Computed values

| crystal | space group | system | functional | remark | result |
|---|---|---|---|---|---|
| gaseous BBr3(CO) | - | name: tribromo(carbonyl)boron | binary-encounter-Bethe (BEB) theory on G0W0 levels//ωB97X-D3(BJ) | not checked against measurements | electron energy at the peak of the ionization cross section 65 eV |
| rutile GeO2 | P42/mnm | vanadium (V, which isn't a vacancy) on Ge's site, in its lowest form at each charge | DD-r2SCAN | not checked against measurements | transition level above valence band (0/-1) 3.11 eV; pressure coefficient of the transition level's height above the valence band (0/-1) 20 meV/GPa; pressure coefficient of the transition level's depth below the conduction band (0/-1) 32 meV/GPa |
| the gas-phase dissociative ionization e⁻ + Hf(SiCl3)(NMe2)3 → Hf(NMe2)3⁺ + SiCl3 + 2 e⁻ | - | - | ωB97M-V//ωB97X-D3(BJ) | not checked against measurements | thermochemical threshold energy at 0 K 8.89 eV |
| diamond cubic Si | Fd3̄m | substitutional tellurium dopant next to a substitutional tellurium dopant, charge +2 | DFT-r2SCAN | such values missed their lab check; one k-point can split like atoms by about 0.3 eV; the frozen core may make Si's shifts 10 to 20% too large | initial-state Si 2p binding-energy shift from the perfect crystal (mean over 3 atoms 2.9 Å from the defect's centre) 1.10 eV; initial-state Si 2p binding-energy shift from the perfect crystal (mean over 3 atoms 3.7 Å from the defect's centre) 1.10 eV; initial-state Si 2p binding-energy shift from the perfect crystal (mean over 2 atoms 3.9 Å from the defect's centre) 0.64 eV; initial-state Si 2p binding-energy shift from the perfect crystal (mean over 2 atoms 4.3 Å from the defect's centre) 0.61 eV; initial-state Si 2p binding-energy shift from the perfect crystal (mean over 3 atoms 4.4 Å from the defect's centre) 0.51 eV; initial-state Si 2p binding-energy shift from the perfect crystal (mean over 3 atoms 4.9 Å from the defect's centre) 0.47 eV |
| F-for-O substitution in amorphous In-Ga oxide with 3 In to every 1 Ga | - | at an O site originally bonded to Ga at 2.01 Å, In at 2.07 Å, In at 2.08 Å, In at 2.28 Å | DFT-r2SCAN | a learned potential made the glass; not checked against measurements; one site in one model | Fermi level, counted upwards from the conduction band minimum, at which the ion takes two electrons and parts into a neutral O vacancy and a distant ion (charge +1) 0.71 eV |
| bare Cu(111) | - | C atom (bonded to 3 H and N; one of 3 alike) of intact adsorbed AlH3(NMe3), coverage 1.14 per nm² | RPBE ΔSCF on r2SCAN+rVV10 geometries | not checked against measurements; at best metastable, as a reacted form is lower; the hole is probably overscreened in this small cell; a charge-transfer final state, so the main line may lie higher | core-level C 1s binding-energy shift (relative to C bonded to 3 H and N in gaseous AlH3(NMe3), after adding the adsorbate-free surface's work function) -0.33 eV |
| planar-constrained hexagonal h-GaN with 8.33% of the cations replaced by Zn and 8.33% by Ti | - | clamped to the wurtzite phase's (0001) plane at -2% biaxial strain, one quasi-random Ga40Zn4Ti4N48 cell | DFT-r2SCAN | not checked against measurements | energy relative to the wurtzite film 566.7 meV per formula unit |
| wz-ZnO with Ce and compensating vacancies on 4.17% and 4.17% of the cation lattice sites, respectively | - | stress-free, one quasi-random Zn44Ce2O48 cell, uniform polarization reversal through the layered hexagonal structure | r2SCAN+rVV10 | this method missed its lab check; includes an atom's hop to another site; real films switch at far lower fields | intrinsic coercive field from the path's steepest slope (forward) 18.3 MV/cm; intrinsic coercive field from the path's steepest slope (backward) 16.4 MV/cm |
| amorphous In-Ga oxide (In:Ga = 2:1) | - | In atom (with a share of the trapped electrons; neighbours O at 2.13, 2.16, 2.23, 2.31 and 2.45 Å; nearest metal Ga at 2.72 Å; 1.86 Å from the defect) at an O vacancy (charge 0; the missing O was bonded to 2 In and 1 Ga; nearest metals Ga at 1.7 Å, In at 1.9 Å, In at 2.4 Å, In at 3.0 Å and Ga at 3.1 Å) | HSE06 ΔSCF on r2SCAN geometries | not checked against measurements; a learned potential made the glass | core-level In 3d binding-energy shift (relative to its element's mean in the defect-free film) -0.33 eV |
| YF3(010) | - | reaction YBr2* + F* + SiBr4(g) → YBr3* + SiFBr3(g) at a top Y atom (originally bonded to 8 F), 1.66 nm² cell | ωB97M-V//r2SCAN+rVV10 | not checked against measurements | reaction energy of the ligand's uptake -0.47 eV |
| zinc-blende GaAs | F4̄3m | silicon replacing gallium next to a gallium-site vacancy, charge 0, spin 1, about C1 symmetry, nucleus: Ga with 4 As at 2.45 to 2.47 Å, 2.45 Å from the atom with the most spin | DFT-HSE06 | the ground state is unsure | net spin on the atom (in its Voronoi cell) 0.014 electrons; net s spin on the atom (in its PAW sphere) -0.004 electrons; net p spin on the atom (in its PAW sphere) 0.004 electrons; net d spin on the atom (in its PAW sphere) 0.009 electrons |
| gaseous Pb(OH) | - | name: hydroxolead | G0W0@ωB97X-D3(BJ)//ωB97X-D3(BJ) | not checked against measurements | binding energy of occupied level 1 (counted from the highest, with levels of like energy grouped) 6.7 eV; binding energy of occupied level 2 (counted from the highest, with levels of like energy grouped) 10.4 eV; binding energy of occupied level 3 (counted from the highest, with levels of like energy grouped) 10.7 eV; binding energy of occupied level 4 (counted from the highest, with levels of like energy grouped) 10.7 eV; binding energy of occupied level 5 (counted from the highest, with levels of like energy grouped) 13.7 eV; binding energy of occupied level 6 (counted from the highest, with levels of like energy grouped) 14.2 eV |